DFT results

Q: What does HSE06 hybrid DFT give for a regular Si-Si bond with added H near the SiO2/Si(001) interface (model 3) (1.6 Å into the Si from interface 1) (remark: one site in one model; shallow levels aren't counted; the passivant doesn't stay bonded at the defect; the defect moves or rebonds away from this site)?
A: The q(EF = E_VBM), Si is 1 e and the stable charge state at the Si CBM is -1 e.